DFT results

DFT (LDA) predicts that an atomically thin sheet of HfZrSe₂Te₂ (space group Pm) (4 layers) has a density of states within about 0.2 eV of the Fermi level of 0.164 states/eV per atom.
DFT (LDA) predicts that a (101̄0)-oriented TiRuP surface (space group P6̄2m) (21.5 Å film) has a density of states within about 0.2 eV of the Fermi level of 0.778 states/eV per atom.
DFT-r2SCAN gives a (110)-oriented MgScHfFe surface (space group P4mm) (4.3 Å film) a density of states within about 0.2 eV of the Fermi level of 0.891 states/eV per atom.
DFT-HSE06 gives Hf₃AuCu₂Zn₃ (space group P6̄2m) a density of states within about 0.2 eV of the Fermi level of 0.434 states/eV per atom.
BEEF-vdW predicts that a (001)-oriented MnP-type iron arsenide surface (space group Pnma) (11.8 Å film) (remark: not the ground state) has a density of states within about 0.2 eV of the Fermi level of 1.016 states/eV per atom, a spin polarisation near the Fermi level of -48.70 % and a largest spin moment on one atom of 1.668 μB.
r2SCAN+SOC predicts that a (010)-oriented La₃Al₃Si surface (space group Imm2) (8.8 Å film) has a density of states within about 0.2 eV of the Fermi level of 0.839 states/eV per atom.
DFT-r2SCAN predicts that a (001)-oriented Ni₂Al₅ surface (space group C2/c) (16.5 Å film) has a density of states within about 0.2 eV of the Fermi level of 0.354 states/eV per atom.
HSE03 gives a (010)-oriented sodium ozonide surface (space group Imm2) (16.2 Å film) a density of states within about 0.2 eV of the Fermi level of 0.257 states/eV per atom.
DFT (LDA) predicts that a (010)-oriented Zr₂ZnSi surface (space group Amm2) (5.7 Å film) has a density of states within about 0.2 eV of the Fermi level of 1.111 states/eV per atom.
DFT-r2SCAN predicts that Rh₂In₃ (space group P3̄m1) has a density of states within about 0.2 eV of the Fermi level of 0.616 states/eV per atom.
DFT (LDA) gives LaYBi₂ (space group R3̄m) a density of states within about 0.2 eV of the Fermi level of 0.164 states/eV per atom, a mean Fermi velocity of 5.733 10⁵ m/s, a shear modulus (Hill average) of 33.19 GPa, a Young's modulus (Hill average) of 84.27 GPa, an elastic constant C11 of 103.5 GPa and an elastic constant C12 of 31.71 GPa.
PBEsol+SOC gives L12 Pt₃In a density of states within about 0.2 eV of the Fermi level of 0.738 states/eV per atom and a mean Fermi velocity of 3.269 10⁵ m/s.
DFT (LDA) predicts that SrMgHfPt₂ (space group I4̄m2) has a density of states within about 0.2 eV of the Fermi level of 0.634 states/eV per atom.
SOGGA predicts that a (010)-oriented La₆GeSe₅ surface (space group C2/m) (19.3 Å film) has a density of states within about 0.2 eV of the Fermi level of 0.513 states/eV per atom.
DFT (LDA) gives Nb₃Cr (space group Fm3̄m) a density of states within about 0.2 eV of the Fermi level of 1.277 states/eV per atom and a mean Fermi velocity of 4.805 10⁵ m/s.
r2SCAN+SOC predicts that a (100)-oriented BaAl₂Sn₂ surface (space group P4/nmm) (10.1 Å film) has a density of states within about 0.2 eV of the Fermi level of 0.347 states/eV per atom.
DFT-PBEsol gives a (100)-oriented BaSr₃Pd surface (space group I4mm) (9.1 Å film) a density of states within about 0.2 eV of the Fermi level of 0.693 states/eV per atom.
DFT-r2SCAN gives a (110)-oriented MgHf₂Zr surface (space group P4mm) (10.9 Å film) a density of states within about 0.2 eV of the Fermi level of 1.099 states/eV per atom.
DFT-HSE06 gives Y₂ZnIn (space group Fm3̄m) a density of states within about 0.2 eV of the Fermi level of 0.507 states/eV per atom and a mean Fermi velocity of 4.647 10⁵ m/s.
DFT-HSE06 gives Mg₅In₄Al (space group P4/mmm) a density of states within about 0.2 eV of the Fermi level of 0.329 states/eV per atom.
SG4 gives a (010)-oriented Hf₂CuGe₂ surface (space group C2/m) (7.6 Å film) a density of states within about 0.2 eV of the Fermi level of 0.738 states/eV per atom.
DFT-PBEsol gives a (110)-oriented Y₂Pd₂Cu₃ surface (space group C2/m) (7.7 Å film) a density of states within about 0.2 eV of the Fermi level of 0.582 states/eV per atom.
r2SCAN+D3(BJ) predicts that an atomically thin sheet of OsOCl₂ (space group Immm) (3 layers) has a density of states within about 0.2 eV of the Fermi level of 0.216 states/eV per atom.
rVV10 gives a sheet of Nb2CSe2 (space group P-3m1) (1 layer) a density of states within about 0.2 eV of the Fermi level of 0.203 states/eV per atom.